DFT results

GGA-PBE run on zinc-blende CdTe in F-43m finished: me* = 0.06 mₑ [lab value: electron mass 0.1 m_e (298 K)]